DFT results

formula & symmetry & system & method & remark & double donor level (2+/+) above E$_{v}$ [eV] & ∂(ε(+2/+1) − E$_{VBM}$)/∂P [meV/GPa] & pressure derivative of the (+2/+1) level depth below the conduction-band minimum [meV/GPa] \\
\hline
beta-Ga2O3 & C2/m & Ca on Ga's site next to Cl on O's site, in its lowest form at each charge & DD-r²SCAN & its two charges lie on unlike sites or axes; not checked against measurements & 1.03 & 21 & 23 \\